Computed values

Q: What does TM give for the (010) surface of CaZnAs (C2/m) (8.4 Å film)?
A: The valence band maximum below the vacuum level is 3.34 eV.

Q: What does PBEsol give for NiTaSrAs2 (F222)?
A: The average DOS within approximately ±0.4 eV of the Fermi level is 0.712 states/eV per atom, the Hill-averaged shear modulus GH is 27.76 GPa, the aggregate Young's modulus Y (VRH) is 74.60 GPa, the Poisson's ratio (Hill) is 0.344, the longitudinal wave velocity of the polycrystalline aggregate is 3.838 km/s and the transverse elastic wave velocity in the polycrystal is 1.873 km/s.

Q: What does optB88-vdW give for a (001)-oriented W6V5Ti surface (Immm) (19.5 Å slab) (remark: doubtful: it includes the strain energy of another functional's geometry)?
A: The E_surf is 3.09 J/m².

Q: What does r²SCAN give for a neutral Sb vacancy in In3GaAs3Sb (Pmm2) (32-atom cell)?
A: The net spin magnetisation per cell is 1 μ_B and the largest single-site spin moment (m_max) is 0.073 μ_B.

Q: What does WC give for a (001)-oriented TlKCl4 surface (I41/a) (11.3 Å slab)?
A: The E_surf is 0.09 J/m².

Q: What does r²SCAN give for I substituting for Cl (next to 1 Mn) in Rb2MnCl4 (I4/mmm) (1 in 16)?
A: The net spin magnetisation per cell is 0.000 μ_B and the largest single-site spin moment (m_max) is 4.519 μ_B.

Task: estimate the LDA result for the N_O defect in K2SO3 (P-3m1) (1 in every 18 substituted).
Answer: net spin magnetisation per cell 1 μ_B and largest single-site spin moment (m_max) 0.357 μ_B

Q: What does r²SCAN give for the Zn_Co defect in Sn4CoSc (Fmmm) (1 in every 4 substituted) (remark: doubtful: the k-mesh, or the interpolation on it, may be too coarse)?
A: The unit-cell parameter a is 9.090 Å and the unit-cell parameter b is 9.137 Å.

Task: estimate the PBEsol result for the neutral Al_i defect in Al2Ga5InN8 (P3m1) (vs. pure elements, 48 atoms/cell).
Answer: formation enthalpy 5.00 eV

Q: What does PBEsol give for a neutral Ni-on-Co antisite in Rb2Co2NiS4 (Fmmm) (36-atom cell, from the pure elements)?
A: The formation enthalpy is -0.15 eV.

Task: estimate the r²SCAN result for a (100)-oriented Au5InSb2 surface (P21/m) (9.7 Å slab).
Answer: WF 4.56 eV

Q: What does PBEsol+DMFT give for PbPdTi (F-43m)?
A: The maximum dynamically screened moment of a d shell in the paramagnetic state is 0.045 μ_B and the max. d-shell μ_inst is 1.650 μ_B.

Q: What does PBEsol give for the neutral Ru_Sc defect in RhRuNbSc (F-43m) (32 atoms per supercell)?
A: The average DOS within approximately ±0.4 eV of the Fermi level is 0.756 states/eV per atom.

Q: What does PBEsol give for AgYCaS3 (P21/m)?
A: The cell volume per atom is 21.4 Å^3/atom.

Task: estimate the r²SCAN result for Sc8As3Te4S (R-3m).
Answer: average DOS within approximately ±0.4 eV of the Fermi level 0.472 states/eV per atom

Q: What does HSE06+D3 give for a two-dimensional crystal of Mo2SeS3 (Pm) (1-layer)?
A: The cleavage energy Ecl is 0.35 J/m².

Q: What does r²SCAN give for InPdPtCa (F-43m)?
A: The average DOS within approximately ±0.2 eV of the Fermi level is 0.448 states/eV per atom and the mean Fermi speed is 7.668 10⁵ m/s.

Task: estimate the r²SCAN result for a neutral O vacancy (site 1 of 3) in KCr3O8 (P-1) (36-atom cell, from the pure elements).
Answer: formation enthalpy 4.08 eV

Task: estimate the PBEsol result for a (10-11)-oriented Pd3Ta surface (P63/mmc) (13.2 Å slab).
Answer: E_surf 2.30 J/m²

Task: estimate the r2SCAN+SOC result for In8Ag3Au (Pm-3m) (remark: doubtful: it includes the strain energy of another functional's geometry).
Answer: enthalpy of formation -0.12 eV atom⁻¹

Q: What does r²SCAN give for a neutral In-on-Sb antisite (next to 4 In) in In3AlAs2Sb2 (Pmm2) (32-atom cell, from the pure elements)?
A: The formation enthalpy is 1.38 eV.

Task: estimate the HISS result for Ru3WSi2 (P4/mmm).
Answer: average DOS within approximately ±0.4 eV of the Fermi level 0.252 states/eV per atom, Hill-averaged shear modulus GH 148.7 GPa, aggregate Young's modulus Y (VRH) 388.8 GPa, elastic stiffness coefficient c11 653.8 GPa, elastic stiffness coefficient c12 147.5 GPa and elastic stiffness coefficient c13 215.4 GPa

Task: estimate the r2SCAN+rVV10 result for the neutral Co_Sb defect in InNiCoSb (Pmma) (32 atoms per supercell).
Answer: average DOS within approximately ±0.4 eV of the Fermi level 0.582 states/eV per atom, degree of spin polarisation around EF -21.79 %, net spin magnetisation per cell 11.91 μ_B and largest single-site spin moment (m_max) 2.251 μ_B

Q: What does r²SCAN give for a (110)-oriented Ti8C3N2 surface (C2/m) (15.4 Å slab)?
A: The E_surf is 2.54 J/m².

Task: estimate the LDA result for a (100)-oriented FeCoScGe2 surface (I-4m2) (5.8 Å slab).
Answer: magnetic moment per atom 0.27 Bohr magnetons per atom

Q: What does MS-B86bl give for a two-dimensional crystal of Nb5Se2 (I4/mmm) (layer count 2)?
A: The average DOS within approximately ±0.2 eV of the Fermi level is 0.753 states/eV per atom.

Q: What does r2SCAN+SOC give for a (100)-oriented InMgCa surface (P4/nmm) (8.9 Å slab)?
A: The average DOS within approximately ±0.2 eV of the Fermi level is 0.507 states/eV per atom.

Task: estimate the PBEsol result for a (001)-oriented SnTa surface (P213) (5.4 Å slab).
Answer: average DOS within approximately ±0.2 eV of the Fermi level 0.686 states/eV per atom

Q: What does LDA give for Ga4As2PBi (P-42m)?
A: The energy relative to the composition-weighted average of Ga4As3Bi and Ga4P3Bi in their P-43m forms is 2.683 meV atom⁻¹.

Q: What does PBEsol give for a (100)-oriented Zn5S2Te3 surface (I-4m2) (4.1 Å slab)?
A: The E_surf is 0.30 J/m².

Task: estimate the HSE06 result for Hg3MgTe4 (R3m).
Answer: calculated widest band gap in the vicinity of the Fermi level 0.434 eV and calculated gap between the highest occupied and lowest unoccupied levels 0.434 eV

Q: What does r²SCAN give for the neutral V_Al defect (site 2 of 3) in Al3In3N4P2 (P1) (24 atoms per supercell)?
A: The largest displacement magnitude among host-lattice atoms is 1.958 Å.